{"formula": "CoSn2", "sg": "C2/m", "xc": "r²SCAN", "E_form [eV atom⁻¹]": 0.14}
{"formula": "Rh5Ga2Si", "sg": "Pbam", "xc": "r²SCAN", "E_form [eV atom⁻¹]": -0.68}
{"formula": "Li2Ag3NpS6", "sg": "C2/m", "xc": "r²SCAN", "E_form [eV atom⁻¹]": -0.82}
{"formula": "La3Au7Si4", "sg": "C2/m", "xc": "r²SCAN", "E_form [eV atom⁻¹]": -0.64}
{"formula": "Lu2CuB4O10", "sg": "P21/c", "xc": "r²SCAN+U", "E_form [eV atom⁻¹]": -2.92}
{"formula": "Rb11O5I", "sg": "C2/m", "xc": "r²SCAN+rVV10", "E_form [eV atom⁻¹]": -1.12}
{"formula": "Ca2VPt4Ge3", "sg": "P-4m2", "xc": "r²SCAN", "E_form [eV atom⁻¹]": -0.81}
{"formula": "La2MgZrO6", "sg": "P21/c", "xc": "r²SCAN", "E_form [eV atom⁻¹]": -3.60}
{"formula": "PbZrBr6", "sg": "C2/m", "xc": "r²SCAN+rVV10", "E_form [eV atom⁻¹]": -1.35}
{"formula": "Ba5GaAt5", "sg": "C2/m", "xc": "r²SCAN+rVV10", "E_form [eV atom⁻¹]": -1.35}
{"formula": "TiV8W3", "sg": "P3m1", "xc": "r²SCAN", "E_form [eV atom⁻¹]": -0.04}
{"formula": "CuSc5S4", "sg": "C2/m", "xc": "r²SCAN", "E_form [eV atom⁻¹]": -1.72}